1. AlN, gallium replacing aluminum complexed with boron replacing aluminum, charge 0, atom: N with 1 B at 1.67 Å, 2 Al at 1.93 Å and 1 Ga at 1.99 Å, 1.7 Å from the defect: r2SCAN net Bader charge on N in the ground state -2.14 e, N Bader charge variation ΔQ with respect to the perfect lattice 0.27 e
2. beta-Si3N4, nitrogen vacancy complexed with titanium replacing silicon, charge +3, on the N site with 3 Si at 1.73 Å, atom: N with 2 Si at 1.73 Å and 1 Ti at 1.86 Å, 1.9 Å from the defect: r2SCAN net Bader charge on N in the ground state -1.98 e, N Bader charge variation ΔQ with respect to the perfect lattice 0.33 e